Calculated properties

formula	space group	case	functional	remark	result
SrZrO<sub>3</sub>	No. 62	substitutional Na impurity at the Sr site, 25% Na doping	GGA-PBEsol	-	net spin moment of the cell 1 μB; largest spin moment on one atom 0.127 μB
GeSi<sub>2</sub>N<sub>4</sub>	No. 9	substitutional Sb impurity at the Ge site, 1 of 4 replaced	GGA-PBEsol	doubtful	net spin moment of the cell 0.926 μB
KTlCr<sub>2</sub>F<sub>6</sub>	No. 225	substitutional Pb impurity at the Tl site, 1 of 4 replaced	RPBE	-	net spin moment of the cell 33 μB; largest spin moment on one atom 3.865 μB
tetragonal rutile SnO<sub>2</sub>	-	substitutional N impurity at the O site, 1 of 32 replaced	r²SCAN	-	net spin moment of the cell 1 μB; largest spin moment on one atom 0.729 μB